Computed values

CsI3V (P63/mmc, no. 194), (10-10) slab, 20.7 Å slab / r2SCAN (remark: not the ground state) / magnetic moment per atom 0.60 Bohr magnetons per atom
CoNi5 (P4/mmm, no. 123) / LDA / magnetic moment per atom 0.77 Bohr magnetons per atom
Co2Pd2Ni3 (Imm2), (010) surface, 8.8 Å film / LDA / magnetic moment per atom 0.93 Bohr magnetons per atom
CoNi4Pt5 (P4/mmm, no. 123), (110) slab, 5.7 Å slab / r2SCAN / magnetic moment per atom 0.84 Bohr magnetons per atom